{"compound": "Ag2W2NbTa3", "space_group": "Pmm2", "method": "HSE06 hybrid DFT", "density of states within about 0.2 eV of the Fermi level [states/eV per atom]": 0.668}
{"compound": "Cu2ZnBaP2", "space_group": "P-3m1", "method": "DFT (PBEsol)", "volume [Å³ per atom]": 17}
{"compound": "Co2Zr2HfSc2", "space_group": "P1", "system": "-2% uniaxial strain along [100]", "method": "DFT (PBEsol)", "density of states within about 0.4 eV of the Fermi level [states/eV per atom]": 1.127, "energy relative to the unstrained cell [meV/atom]": 2.256, "uniaxial stress, positive in tension [GPa]": -1.904}
{"compound": "AgPt4Sr2Sb3", "space_group": "P-4m2", "system": "-4.5% uniaxial strain along [001]", "method": "rVV10", "density of states within about 0.2 eV of the Fermi level [states/eV per atom]": 0.387}
{"compound": "Al2Ir2FeMnTi2", "space_group": "P-4m2", "system": "on the lattice of Hf2MnFeIr2Al2", "method": "HSE06 hybrid DFT", "density of states within about 0.2 eV of the Fermi level [states/eV per atom]": 0.290, "spin polarisation near the Fermi level [%]": 92.18, "largest spin moment on one atom [μB]": 4.236}
{"compound": "RuCo4NiTi2", "space_group": "R-3m", "method": "PET-OMat-S (machine-learned potential)", "elastic constant C44 [GPa]": 38.08, "Poisson's ratio (Hill average)": 0.390, "longitudinal speed of sound in a polycrystal [km/s]": 5.323, "transverse speed of sound in a polycrystal [km/s]": 2.259, "elastic Debye temperature [K]": 327.9}
{"compound": "Co5Cu2Ag7", "space_group": "P4/mmm", "method": "r2SCAN meta-GGA", "remark": "doubtful: it includes the strain energy of another functional's geometry", "energy of formation [eV per atom]": 0.4}
{"compound": "CdCs2F4", "space_group": "I4/mmm", "method": "MACE-MPA-0 (machine-learned potential)", "elastic constant C44 [GPa]": 7.76, "Poisson's ratio (Hill average)": 0.316, "longitudinal speed of sound in a polycrystal [km/s]": 3.100, "transverse speed of sound in a polycrystal [km/s]": 1.608, "elastic Debye temperature [K]": 190.2}
{"compound": "MgSr2SO6", "space_group": "Fm-3m", "method": "DFT (PBEsol)", "shear modulus (Hill average) [GPa]": 103.0, "Young's modulus (Hill average) [GPa]": 251.8, "elastic constant C11 [GPa]": 254.2, "elastic constant C12 [GPa]": 99.05, "elastic constant C44 [GPa]": 124.7}
{"compound": "NiGeO2", "space_group": "P1", "system": "at 4 GPa", "method": "HSE06 hybrid DFT", "calculated band gap [eV]": 0.7}
{"compound": "CuMo", "space_group": "Pmma", "system": "on the lattice of MoIr", "method": "DFT (PBEsol)", "calculated band gap [eV]": 0.0}
{"compound": "NiGe", "space_group": "C2/m", "method": "AM05", "density of states within about 0.2 eV of the Fermi level [states/eV per atom]": 0.390}